First-principles data

[optB88-vdW//rev-vdW-DF2] formation of Mo(NH)F3* and HF* from Mo(NH)F4* and H* on the (001) facet of β-Mo2N terminated by both molybdenum and nitrogen (remark: this method puts whole depositions too far uphill): energy of reaction with all species adsorbed separately = 1.02 eV
[r²SCAN+rVV10//rev-vdW-DF2] dissociation of adsorbed C2H4 into 2 adsorbed CH2 on Rh(100) (remark: not checked against measurements): energy of reaction with all species adsorbed separately = -0.02 eV
[RPBE//r²SCAN+rVV10] bare CaO(100), ligand transfer O* + CCl4 → O-CCl3* + Cl*, which hands Cl to a top Ca atom (originally bonded to 5 O), 1.37 nm² cell (remark: not checked against measurements): reaction energy referenced to the separated reactants = -1.93 eV
[rev-vdW-DF2//r²SCAN+rVV10] Ge(001)-(2×1), bare except at the reaction site, reaction F* + H* → HF(g) (recombinative desorption) at facing atoms of two dimer rows (Ge-F and Ge-H), 2.56 nm² supercell (remark: not checked against measurements): reaction energy including product desorption = 0.98 eV, ΔE(ads. products), pre-desorption reaction energy = 0.71 eV, energy cost of desorbing the gaseous product from the surface = 0.27 eV
[r²SCAN+rVV10] monoclinic HfO2(-111) bearing 2.3 terminal OH and 2.3 bridging OH per nm² (hydroxylated), reaction O-H* + SiMeCl3 → O-SiMeCl2* + HCl (first ligand exchange), cell area 1.31 nm² (remark: not checked against measurements): reaction energy from separated reactants to separated products = -0.93 eV, reaction energy from separated reactants to separated products at the most favorable site found = -1.11 eV, energy of the adsorbed products relative to the separated reactants, prior to desorption = -1.58 eV, ΔE for desorption of the volatile product = 0.64 eV
[rev-vdW-DF2//r²SCAN+rVV10] amorphous Si3N4 with 4.3 NH2 and 4.3 NH per nm², etch step (*N)3SiF + HCl(g) → (*N)2SiClF + *NH (HCl breaking the Si-N back bond), at the Si that starts bonded to F at 1.61, N at 1.74, N at 1.74 and N at 1.75 Å, whose 1.74 Å bond breaks, 1.16 nm² cell (remark: not checked against measurements; its edge-sharing tetrahedra may be unusually reactive; one patch of a glass that a learned potential made; one site of one small amorphous model; the surface is metastable, as it has a lower form): ΔE_rxn from isolated reactants to product = -0.42 eV
[optB88-vdW//rev-vdW-DF2] loss of one H atom from adsorbed COOH to the Ir(100) surface, leaving CO2* and H* (remark: not checked against measurements): energy of reaction with all species adsorbed separately = 0.28 eV
[optB88-vdW//rev-vdW-DF2] AlH(CH3)2F(ads) → Al(CH3)2F(ads) + H(ads) on RuAl(110) with mixed Al/Ru termination (remark: this method puts whole depositions too far uphill): energy of reaction with all species adsorbed separately = -0.65 eV
[rev-vdW-DF2] the reaction CH3CH2CH2* → CH3CHCH2* + H* on Al/Cu-terminated η2-CuAl(001) (axes b < c < a) (remark: not checked against measurements): energy of reaction with all species adsorbed separately = 0.17 eV
[rev-vdW-DF2] reaction Al(C2H5)(EtCp)* → Al(EtCp)* + C2H5* on Al-terminated Ni2Al3(10-11) (remark: this method puts whole depositions too far uphill; an adsorbate's ring lies on the surface, and has nearly left its metal): energy of reaction with all species adsorbed separately = -0.19 eV
[rev-vdW-DF2//r²SCAN+rVV10] AlN(10-10), with one NH2 on each top Al and one H on each top N, reaction N-H* + ZrCl4 → N-ZrCl3* + HCl (first ligand exchange), 0.93 nm² cell (remark: not checked against measurements; other bonds change too): reaction energy from separated reactants to separated products = -0.39 eV, energy of the adsorbed products relative to the separated reactants, prior to desorption = -1.97 eV, ΔE for desorption of the volatile product = 1.58 eV
[rev-vdW-DF2//r²SCAN+rVV10] m-ZrO2(001), clean surface, etch step *OH + *OH → *O + H2O(g) (H2O forming from OH and a neighbouring OH; once the site has reacted with 2 HBr), 1.07 nm² supercell (remark: not checked against measurements; the initial surface may have a lower form; the surface is metastable, as it has a lower form): net reaction energy after product desorption = 1.21 eV
[optB88-vdW//rev-vdW-DF2] the reaction CHOH* → COH* + H* on Al-terminated NiAl(100) (remark: not checked against measurements): energy of reaction with all species adsorbed separately = 0.36 eV
[RPBE//rev-vdW-DF2] reaction Al(CH3CH(CH2)CH3)F2* → Al(CH3CH(CH2)CH3)F* + F* on Al-terminated D023-ZrAl3(110) (remark: this method puts whole depositions too far uphill): energy of reaction with all species adsorbed separately = 0.24 eV
[RPBE//rev-vdW-DF2] reaction H2* → 2 H* on Al/Co-terminated CoAl(110) precovered with 14.3 Al per nm², supercell area of 0.91 nm² (remark: not checked against measurements; an adsorbed state may be short-lived): energy of reaction with all species adsorbed separately = -1.00 eV
[HSE06-D3(BJ)//r²SCAN+rVV10 with a ωB97M-V cluster correction] amorphous SiO2 with 2.1 OSiMe3 and 2.1 OH per nm², etch step (*O)3Si(OH) + HF(g) + H2O(g) → (*O)2SiF(OH) + *OH + H2O(g) (HF breaking the Si-O back bond, with H2O as the proton's relay), at the Si that starts bonded to O at 1.60, O at 1.61, O at 1.62 and O at 1.65 Å, whose 1.61 Å bond breaks, 1.45 nm² cell (remark: not checked against measurements; one patch of a glass that a learned potential made; one site of one small amorphous model; the product is barely a minimum): ΔE (separated reactants → adsorbed products) = 0.40 eV
[RPBE//r²SCAN+rVV10] Si(110), with one F on each top Si atom, etch step (*Si)(*SiF)2SiF + H(g) → Si-H-Si, with the radical bridging the two atoms whose bond has parted (H• breaking the Si-Si chain bond), 1.25 nm² cell (remark: not checked against measurements): ΔE_rxn from isolated reactants to product = -0.22 eV
[r²SCAN+rVV10] a-HfSiO4, reaction Hf-O + CH3OH → Hf-OCH3 + H-O of one molecule with one Hf-O bond, avg. over 3 typical bond sites (remark: this method missed its lab check on reaction energies; a learned potential made the glass; the search is unsure in glasses with a metal; at some sites the attacked bond doesn't fully break): E(product) − E(empty glass) − E(free molecule) = 0.61 eV
[HSE06-D3(BJ)//r²SCAN+rVV10] otherwise H-covered Ge(001)-2×1, reaction I* + H* → HI(g) (recombinative desorption) at facing atoms of two dimer rows (Ge-I and Sn-H), 2.56 nm² cell (remark: not checked against measurements): ΔE(ads. products), pre-desorption reaction energy = 2.14 eV
[RPBE//r²SCAN+rVV10] otherwise clean Si0.5Ge0.5(001)-(2×1) coherently strained to Si (−2.0% strain), reaction SH* → S* + H* (decomposition of an adsorbed fragment; the group's H moves to a surface Si atom that is two bonds from its site) at the two atoms of one dimer (Si-SH and Si-H), 2.36 nm² supercell (remark: not checked against measurements; one random arrangement of the alloy; the reference surface relaxed to a lower form): reaction energy, E(products) − E(reactants) = 0.18 eV, ΔE_rxn, product at the best site found = -0.28 eV
[optB88-vdW//rev-vdW-DF2] elementary step *SiBrCl2 → *SiBrCl + *Cl on tetragonal-phase MoSi2(110) with mixed Mo/Si termination (remark: not checked against measurements): energy of reaction with all species adsorbed separately = -0.11 eV
[r²SCAN on r²SCAN+rVV10 geometries] SiCO glass without hydrogen (carbon content 9 at.%, represented by Si42C10O64), reaction Si-C + HBr → Si-Br + H-C of one molecule with one Si-C bond, at a representative 1.89 Å Si–C bond, with the attacked Si coordinated by 2 O and 2 C, and the leaving C by 4 Si at 82°, 112° and 120° to that bond (remark: the same calculation in r2SCAN+rVV10 missed its lab check on reaction energies; the glass is a bond-switching model): E(product) − E(empty glass) − E(free molecule) = 1.62 eV
[r²SCAN+rVV10//rev-vdW-DF2] surface decomposition of SiFN(CH3)2* to SiN(CH3)2* + F* on the Si termination of Mo5Si3(110) (remark: not checked against measurements): energy of reaction with all species adsorbed separately = 0.21 eV
[rev-vdW-DF2] reaction Al(Me-amd)(CH3)2* → Al(Me-amd)(CH3)* + CH3* on Al/Cu-terminated θ-CuAl2(101), Me-amd: N,N'-dimethylacetamidinate (remark: this method puts whole depositions too far uphill): energy of reaction with all species adsorbed separately = -0.17 eV